Calculated properties

| Compound | Space group | Method | Mean distance from Ge to its 2 nearest neighbours [Å] |
|---|---|---|---|
| Sr2GaGeN | P2_1/m, monoclinic | r²SCAN | 2.454 |